compound  symmetry  system  functional  remark  result
ScPd2Ga4  R-3m  +2% uniaxial strain along [11-20], other dimensions held  HSE06  -  near-Fermi-level density of states (DOS, window half-width ≈ 0.2 eV) 0.275 states/eV per atom; E(ε) − E(0) 3.399 meV per atom; applied uniaxial stress (σ > 0 for tension) 3.215 GPa
tetragonal Hf4MnCu  P4/mmm, #123  +1% strain along the [100] axis, no transverse cell relaxation  PBEsol  doubtful  near-Fermi-level density of states (DOS, window half-width ≈ 0.2 eV) 1.288 states/eV per atom; largest atomic spin magnetic moment 0.387 μ_B; E(ε) − E(0) 1.185 meV per atom
orthorhombic Ge7C  Pmm2, #25  (010) in-plane biaxial strain of +3%  GFN1-xTB (tight binding)  -  near-Fermi-level density of states (DOS, window half-width ≈ 0.2 eV) 0.082 states/eV per atom; E(ε) − E(0) 15.19 meV per atom; mean in-plane stress (negative in compression) 3.613 GPa
tetragonal TaIr3Al2  P4/mmm, #123  P = 10 GPa  PBEsol  -  near-Fermi-level density of states (DOS, window half-width ≈ 0.2 eV) 0.255 states/eV per atom
orthorhombic Sn3SiC  Ima2, #46  P = 2 GPa  r2SCAN  doubtful  near-Fermi-level density of states (DOS, window half-width ≈ 0.2 eV) 0.285 states/eV per atom
tetragonal La4Ga2O  I4/mmm, #139  -  HSE06  -  near-Fermi-level density of states (DOS, window half-width ≈ 0.2 eV) 0.438 states/eV per atom
SnAsTe3  P21/m  -  PBEsol  -  near-Fermi-level density of states (DOS, window half-width ≈ 0.2 eV) 0.409 states/eV per atom
orthorhombic AlZrSc5Sn  Amm2, #38  cell parameters taken from MgZrSc5Sn  PBEsol  -  near-Fermi-level density of states (DOS, window half-width ≈ 0.2 eV) 1.635 states/eV per atom